monoclinic Ga2O3, Mo atom occupying a Ga lattice site, Ga site type: 6 × O at mean 2.00 Å, spin polarization 0 μB at q = +3 and 1 μB at q = +2, metastable minimum used for q = +3; r2SCAN (remark: such energies were too low in their lab check); vertical emission energy for radiative electron capture at charge state +3: 1.52 eV
reaction NbH3Cp2(g) + 4 SiH3Cl(g) → NbSi2(s) + 2 CpH(g) + 2 SiH2Cl2(g) + 9/2 H2(g); r²SCAN+rVV10//rev-vdW-DF2 (remark: this method missed its lab check, putting depositions too far uphill); E_elec(products) − E_elec(reactants): -0.72 eV; Gibbs reaction energy at 200 °C, all gases at 1 bar each: -2.76 eV; Gibbs reaction energy at 300 °C, all gases at 1 bar each: -3.17 eV; Gibbs reaction energy at 400 °C, all gases at 1 bar each: -3.58 eV
clean AlAs(001)-c(4×4)β surface, reaction Ga(C2H5)3(g) → Ga(C2H5)2* + C2H5* (dissociative adsorption) at the two atoms of one dimer (bare As and bare As), dimer located midway along its block, lateral cell area 1.28 nm²; rev-vdW-DF2//r²SCAN+rVV10 (remark: r2SCAN+rVV10 missed its lab check on barriers); activation barrier from the adsorbed state: 1.21 eV; transition-state energy relative to the separated reactants: 0.47 eV; ΔE‡_overall, largest rise from any state to a subsequent one: 1.21 eV
dissociation of adsorbed ScCl3 into adsorbed ScCl2 and Cl on CH3-precovered Al/Sc-terminated Al3Sc(111) (8.6 CH3/nm²), in-plane cell area 1.16 nm²; harmonic transition-state theory on RPBE//rev-vdW-DF2 (remark: the layer rearranges into a higher form than its reference, and a lower one may exist; only an estimate, as no saddle converged; may be too fast, as any rise to the separated fragments isn't counted); base-10 logarithm of the forward reaction rate constant in s⁻¹ at 200 °C: -14.7; base-10 logarithm of the forward reaction rate constant in s⁻¹ at 300 °C: -10.1; base-10 logarithm of the forward reaction rate constant in s⁻¹ at 400 °C: -6.9
vacant In site close to the coherent, pseudomorphic In0.5Ga0.5As/InP(001) interface, In0.5Ga0.5As side of interface 1, depth 5.1 Å, 4 As first neighbours; HSE06 (remark: one site in one model); net spin moment, q = -1: 2 μ_B; minimum As–As distance across the vacancy (q = -1): 3.62 angstrom; largest atomic Hirshfeld spin population, on As, charge state -1: 0.49 μ_B
vapor-phase conversion of AlH(CH3)2 and TiCl4 into AlH(CH3)Cl and Ti(CH3)Cl3 by exchange of ligands; PBE0-D3(BJ)//ωB97X-D3(BJ) (remark: not checked against measurements); ΔH of reaction at 298 K: -11.8 kJ mol⁻¹
bare tetragonal SrTiO3(001), SrO-ended, ordered monolayer of the carboxylic acid C13H26O2 (R-COOH → RCOO* + H*, R = dodecyl, H* on a surface anion); r²SCAN+rVV10 on rev-vdW-DF2 geometries (remark: not checked against measurements; a small difference, which magnifies errors; at one density or more, includes a rearrangement of the surface); ΔE_rxn per additional molecule for a coverage change from 3.30 to 4.95 nm⁻² (exothermic if negative): -2.6 eV
breaking of the Si-N bond in a cluster model of SiCN, Si(OH)3-N(CH3)SiH3, by HF with H3O⁺ participation in the aqueous phase, 3 additional explicit water molecules, 1 M preassociated etchant, associative pathway; ωB97M-V/C-PCM//B3LYP-D4 (remark: this method missed its lab check; ωB97M-V's Si-N barriers are far below those from measured etch rates); Gibbs free energy barrier at 25 °C (largest rise from the reactants or any preceding minimum): 31.9 kJ mol⁻¹; lg(k/s⁻¹) per bond from Eyring theory at 25 °C and c(preassociated etchant) = 1 mol/L: 7.2